Calculated properties

ZrSn3Se3S5 (space group P1, no. 1); HSE06 hybrid DFT; calculated bandgap 1.2 eV
rock salt CaSe; HSE06@PBE; calculated bandgap 3.2 eV [expt.: band gap 3.85 eV (NaCl type, single crystal, 2 K, indirect, X conduction band to Γ valence band)]